DFT results

Calculations on a surface Cu atom (bonded to O, and to O of the adsorbate; 0.5 Å below the adsorbate-free surface's top heavy atom; one of 2 alike) beside reacted 2,2,6,6-tetramethyl-3,5-heptanedione (enol) (split into C11H19O2 (on Cu) and H (on O)) on pristine Cu2O (111) facet (surface coverage 0.81 nm⁻²) with HSE06 ΔSCF on r2SCAN+rVV10 geometries (remark: its lab check passed, but had no case like this; another termination may be more stable; the surface is metastable, as it has a lower form; includes a rearrangement of the slab; its calibration, in a metal, may not carry over; other products may be lower; less sure for a transition metal in a compound) yield a Cu 2p3/2 core-level binding energy (CLBE, from the surface's pre-adsorption vacuum level, aligned to one measured peak) of 937.69 eV.
With r2SCAN ΔSCF on r2SCAN+rVV10 geometries, we obtain for a surface Cu atom (bonded to 9 Cu, and to N of the adsorbate; 0.1 Å above the adsorbate-free surface's top heavy atom; one of 2 alike) beside intact adsorbed tBuNHNH2 on uncovered (111) face of copper (surface coverage 1.14 nm⁻²) (remark: its lab check passed, but had no case like this) an EB(Cu 2p3/2) (EF = 0, calibrated to one experimental line) of 932.52 eV, a Cu 2p3/2 binding energy shift relative to the substrate peak of -0.28 eV, an initial-state term of ΔEB(Cu 2p3/2) relative to the substrate line of -0.31 eV and a final-state relaxation term in BE(Cu 2p3/2) − BE(substrate Cu 2p3/2) of 0.03 eV.